Crystal	System	Theory	Remark	Result
monoclinic HfO2(010) between Pt(111) electrodes	model's 5 Hf atoms bonded to six O and one Pt in the monoclinic HfO2(010) in a stack	PBEsol on r²SCAN geometries	atoms' shifts narrowly missed their lab check; one small model of the interface; the shift's zero is unsure by a few tenths of an eV; the frozen core made Hf's shifts 21% too large in test molecules	mean initial-state Hf 4f binding-energy shift (relative to the mean line 3 to 5.5 Å from the metal in the monoclinic HfO2(010)) 0.17 eV; lowest initial-state Hf 4f binding-energy shift (relative to the mean line 3 to 5.5 Å from the metal in the monoclinic HfO2(010)) 0.04 eV; highest initial-state Hf 4f binding-energy shift (relative to the mean line 3 to 5.5 Å from the metal in the monoclinic HfO2(010)) 0.32 eV
a-HfO2 between two Ti3AlC(001) contacts	model's 29 Hf atoms bonded to seven O in the amorphous HfO2 in a stack	PBEsol on r²SCAN geometries	atoms' shifts narrowly missed their lab check; one small model of the interface; the stack's own moments are left out; the shift's zero is unsure by a few tenths of an eV; the frozen core made Hf's shifts 21% too large in test molecules	mean initial-state Hf 4f binding-energy shift (relative to the mean line 3 to 5.5 Å from the metal in the amorphous HfO2) 0.00 eV; lowest initial-state Hf 4f binding-energy shift (relative to the mean line 3 to 5.5 Å from the metal in the amorphous HfO2) -0.60 eV; highest initial-state Hf 4f binding-energy shift (relative to the mean line 3 to 5.5 Å from the metal in the amorphous HfO2) 0.66 eV
TiN(001)/amorphous HfO2/TiN(001) with an excess of 5.2 O atoms nm⁻²	model's 14 Hf atoms bonded to six O in the amorphous HfO2 in a stack	PBEsol on r²SCAN geometries	atoms' shifts narrowly missed their lab check; one small model of the interface; the stack has a lower, rebuilt form; the shift's zero is unsure by a few tenths of an eV; the frozen core made Hf's shifts 21% too large in test molecules	mean initial-state Hf 4f binding-energy shift (relative to the mean line 3 to 5.5 Å from the metal in the amorphous HfO2) -0.19 eV; lowest initial-state Hf 4f binding-energy shift (relative to the mean line 3 to 5.5 Å from the metal in the amorphous HfO2) -0.55 eV; highest initial-state Hf 4f binding-energy shift (relative to the mean line 3 to 5.5 Å from the metal in the amorphous HfO2) 0.23 eV
HfO2 film on the GaN(0001) substrate	model's 4 Hf atoms bonded to five O and one N in the amorphous HfO2 in a stack	PBEsol on HSE06 geometries	atoms' shifts narrowly missed their lab check; one small model of the interface; the frozen core made Hf's shifts 21% too large in test molecules	mean initial-state Hf 4f binding-energy shift (relative to the mean line inside the amorphous HfO2) -0.02 eV; lowest initial-state Hf 4f binding-energy shift (relative to the mean line inside the amorphous HfO2) -0.28 eV; highest initial-state Hf 4f binding-energy shift (relative to the mean line inside the amorphous HfO2) 0.47 eV
HfO2 film on the GaAs(110) substrate	model's 19 Hf atoms bonded to six O in the amorphous HfO2 in a stack	PBEsol on HSE06 geometries	atoms' shifts narrowly missed their lab check; one small model of the interface; the frozen core made Hf's shifts 21% too large in test molecules	mean initial-state Hf 4f binding-energy shift (relative to the mean line inside the amorphous HfO2) 0.01 eV; lowest initial-state Hf 4f binding-energy shift (relative to the mean line inside the amorphous HfO2) -0.33 eV; highest initial-state Hf 4f binding-energy shift (relative to the mean line inside the amorphous HfO2) 0.72 eV
amorphous InGaZnO4 capped with amorphous HfO2	model's 2 Hf atoms bonded to five O in the amorphous HfO2 in a stack	PBEsol on HSE06 geometries	atoms' shifts narrowly missed their lab check; one small model of the interface; the frozen core made Hf's shifts 21% too large in test molecules	mean initial-state Hf 4f binding-energy shift (relative to the mean line inside the amorphous HfO2) -0.15 eV; lowest initial-state Hf 4f binding-energy shift (relative to the mean line inside the amorphous HfO2) -0.23 eV; highest initial-state Hf 4f binding-energy shift (relative to the mean line inside the amorphous HfO2) -0.07 eV
monoclinic HfO2(010) film with W(110) top and bottom electrodes and 5.6 × 10¹⁴ cm⁻² of extra oxygen	model's 50 Hf atoms bonded to seven O in the monoclinic HfO2(010) in a stack	PBEsol on r²SCAN geometries	atoms' shifts narrowly missed their lab check; one small model of the interface; the shift's zero is unsure by a few tenths of an eV; the frozen core made Hf's shifts 21% too large in test molecules	mean initial-state Hf 4f binding-energy shift (relative to the mean line 3 to 5.5 Å from the metal in the monoclinic HfO2(010)) 0.03 eV; lowest initial-state Hf 4f binding-energy shift (relative to the mean line 3 to 5.5 Å from the metal in the monoclinic HfO2(010)) -0.46 eV; highest initial-state Hf 4f binding-energy shift (relative to the mean line 3 to 5.5 Å from the metal in the monoclinic HfO2(010)) 0.36 eV
o-phase Hf0.5Zr0.5O2(100) on an amorphous SiO2 layer	model's 21 Hf atoms bonded to seven O in the orthorhombic Hf0.5Zr0.5O2 in a stack	PBEsol on HSE06 geometries	atoms' shifts narrowly missed their lab check; one small model of the interface; the alloy is an ordered stand-in; the frozen core made Hf's shifts 21% too large in test molecules	mean initial-state Hf 4f binding-energy shift (relative to the mean line inside the orthorhombic Hf0.5Zr0.5O2) -0.04 eV; lowest initial-state Hf 4f binding-energy shift (relative to the mean line inside the orthorhombic Hf0.5Zr0.5O2) -0.25 eV; highest initial-state Hf 4f binding-energy shift (relative to the mean line inside the orthorhombic Hf0.5Zr0.5O2) 0.26 eV
Hf0.5Zr0.5O2/SiO2 on Si(001)	model's 9 Hf atoms bonded to six O in the amorphous Hf0.5Zr0.5O2 in a stack	PBEsol on HSE06 geometries	atoms' shifts narrowly missed their lab check; one small model of the interface; the frozen core made Hf's shifts 21% too large in test molecules	mean initial-state Hf 4f binding-energy shift (relative to the mean line inside the amorphous Hf0.5Zr0.5O2) 0.04 eV; lowest initial-state Hf 4f binding-energy shift (relative to the mean line inside the amorphous Hf0.5Zr0.5O2) -0.36 eV; highest initial-state Hf 4f binding-energy shift (relative to the mean line inside the amorphous Hf0.5Zr0.5O2) 0.30 eV